First-principles data

When AsH3 adsorbed on W(110)-(2×1)-O with 0.5 ML O in threefold hollows (coverage 0.88 per nm², intact) is calculated with r2SCAN+rVV10 (remark: at best metastable, as a reacted form is lower in r2SCAN+rVV10), the length of the shortest adsorbate-to-surface As-W bond is 2.62 Å and the maximum adsorption-induced As–H bond length change is -0.014 Å.